crystal; symmetry; case; theory; result
SrCa2Zn2Ga2; R-3m; -; DFT (r2SCAN); "lattice constant a 4.525 Å; lattice constant c 30.28 Å"
Al3PAsSb; C222; N_As defect, with 12.5% nitrogen; hybrid DFT (HSE06); "lattice constant a 5.708 Å; lattice constant b 17.12 Å; lattice constant c 5.711 Å; mean distance from the doped site to its 4 nearest neighbours 2.012 Å; change in volume per atom -3.228 %"